PbHg3CdZn4Sn3O16 [P2]; HSE06; computed least direct gap: 1.23 eV; computed band gap with spin-orbit coupling: 1.18 eV
P-31m Ta2N(11-2-1) on Cmcm NiB(010); r²SCAN+rVV10; work of separation: 4.06 J/m²; shortest distance across: 2.09 Å; contact potential: -0.845 eV